Task: estimate the scalar-relativistic r2SCAN result for a pair of neutral Cu and W atoms in vacuum (lowest electronic state found, spin-unrestricted).
Answer: ⟨S²⟩(R = 0.8 Å) 3.77, ⟨S²⟩(R = 0.9 Å) 3.77, ⟨S²⟩(R = 1 Å) 3.78, ⟨S²⟩(R = 1.1 Å) 8.76, ⟨S²⟩(R = 1.2 Å) 8.76 and ⟨S²⟩(R = 1.3 Å) 8.77

Q: What does harmonic transition-state theory on optB88-vdW//rev-vdW-DF2 give for the reaction CHNH2* → CNH2* + H* on Si-terminated C49-TiSi2(021) (axes a < c < b) (remark: the same calculation in rev-vdW-DF2 missed its lab check on barriers)?
A: The log10(k$_f$/s⁻¹) at 200 °C is 5.0, the log10(k$_f$/s⁻¹) at 300 °C is 6.4, the log10(k$_f$/s⁻¹) at 400 °C is 7.4 and the log10(k$_{rev}$/s⁻¹) at 300 °C, per site at unit coverages is 6.7.

Q: What does scalar-relativistic r2SCAN give for a pair of neutral Hf and Ir atoms in vacuum (lowest electronic state found, positive if the Ir end is positive)?
A: The dipole moment function μ(R) at R = 1.6 Å is -1.45 D, the dipole moment function μ(R) at R = 1.8 Å is -1.91 D and the dipole moment function μ(R) at R = 2 Å is -2.50 D.

Q: What does LAK on r2SCAN geometries give for an O atom (bonded to 1 In, 1 Ga and 2 Zn; 3.51 Å from the defect) at interstitial H (charge +1; as a hydroxyl; nearest metals Ga at 2.3 Å, Ga at 2.3 Å, Zn at 2.4 Å, Zn at 2.5 Å and In at 2.6 Å) in amorphous multicomponent oxide with In, Ga and Zn cations in a mole ratio of 2:2:1 (remark: such values missed their lab check; a learned potential made the glass; includes a lasting rearrangement of the glass)?
A: The NQCC C_Q for ¹⁷O is 2.31 MHz.

Task: estimate the HSE06-D3//r2SCAN+rVV10 result for AlCl3 adsorbed on H-terminated 4H-SiC(000-1), with one H on each top C atom (molecular adsorbate, areal density 1.02 nm⁻²) (remark: not checked against measurements; counts from the monomer, though the vapour can be largely dimers).
Answer: adsorption energy (negative if bound) -0.67 eV

Task: estimate the DFT (r2SCAN) result for 4H-SiC (P63mc) with Sb on 6.25% of the Si sites (3.0×10²¹ cm⁻³) (periodic array of neutral dopants, site beside 4 C (quasi-cubic), at the undoped r2SCAN lattice, site symmetry 3m) (remark: not checked against measurements; another form is close in energy, and other methods may prefer it).
Answer: c-axis lattice strain upon cell relaxation 1.046 %, strain normal to the c axis if the cell were allowed to relax 1.007 %, Δa/a per unit doping concentration 3.37 Å3 and calculated bandgap shift caused solely by the dopants' lattice strain 0.000 eV

Q: What does LAK on r2SCAN geometries give for F-43m SiGe containing 7.3×10²⁰ cm⁻³ of Tl_Si defects (3.12% of Si sites) (ordered alloy, periodic array of neutral dopants, at the undoped r2SCAN lattice, no spin-orbit coupling) (remark: not checked against measurements)?
A: The unfolded spectral weight at the Fermi level is 65 %, the Tl character of the band at the Fermi surface is 10 % and the contribution of the replaced host atom to the band at the Fermi surface before doping is 1.3 %.

Q: What does r2SCAN with a full core hole give for an O atom (neighbours Ga at 1.85 Å (which has 5 O), In at 2.08 Å (4 O), In at 2.10 Å (6 O); 3.79 Å from the defect) at an O vacancy (charge 0; the missing O was bonded to 3 In and 1 Ga; nearest metals In at 1.9 Å, In at 2.0 Å, In at 2.5 Å, Ga at 2.5 Å and Ga at 2.9 Å) in amorphous InGaZnO4 (1 eV broadening, energy scale calibrated to ZnO's measured peak) (remark: such values missed their lab check; a learned potential made the glass)?
A: The onset energy of the oxygen K-edge NEXAFS spectrum at the 0.25 Mb level is 532.23 eV, the normalized first moment of the O K-edge XAS spectrum over 528–548 eV is 538.83 eV, the 1st peak energy in O K-XANES (of 4 peaks) is 534.3 eV, the absorption peak position E$_{peak}$ at the O K edge (peak 2 of 4) is 537.1 eV, the energy of the 3rd of 4 peaks in the O K-edge XAS spectrum is 540.0 eV and the position of the 4th of 4 absorption peaks at the O K edge is 542.6 eV.

Task: estimate the r2SCAN+rVV10 result for monolayer In$_2$Se$_3$ with the α-In$_2$Se$_3$-type structure (uniform polarization reversal at fixed lattice) (remark: not checked against measurements).
Answer: switching barrier 36.13 meV per 5-atom cell

Q: What does r2SCAN + harmonic transition-state theory give for Cl diffusing interstitially in RuSi (#221) (under 1 bar each of HCl and H2, as if the solution stayed dilute and no compound formed) (remark: not checked against measurements; the small cell strains the interstitial, raising its energy; the small cell strains the saddle, raising its energy)?
A: The base-10 logarithm of the permeability in atoms per meter per second at 100 °C is -126.5, the base-10 logarithm of the permeability in atoms per meter per second at 400 °C is -62.5 and the base-10 logarithm of the permeability in atoms per meter per second at 800 °C is -32.7.

Q: What does ωB97X-D3(BJ) give for the transition state of the gas-phase reaction Mo(MeCp)(CO)(NO) + Si(OH)(NH2)3 → MoH(OSi(NH2)3)(MeCp)(CO)(NO) (singlet path; second reactant: a molecular model of a silanol on nitride; surface modeled: silicon nitride)?
A: The r_H–O (breaking bond) is 1.40 Å, the MBO(H–O) for the breaking bond is 0.26, the r(Mo–H) for the bond being formed is 1.74 Å, the Mayer bond order of the incipient Mo···H bond is 0.46, the r(Mo–O) for the bond being formed is 2.13 Å and the Mayer bond order of the incipient Mo···O bond is 0.48.

Q: What does optB88-vdW//rev-vdW-DF2 give for an adlayer of tmeda on Si-terminated NiSi2(111) (1.54 nm² cell, tmeda: tetramethylethylenediamine) (remark: not checked against measurements)?
A: The average adsorption energy per adsorbate at a coverage of 0.7 nm⁻² (negative if bound) is -1.64 eV, the average adsorption energy per adsorbate at a coverage of 1.3 nm⁻² (negative if bound) is -1.52 eV and the average adsorption energy per adsorbate at a coverage of 2.6 nm⁻² (negative if bound) is -1.40 eV.